{"compound": "Cd2OS", "space_group": "P3m1", "system": "at 1 GPa", "method": "DFT-r2SCAN", "atomic volume [Å3/atom]": 20.2}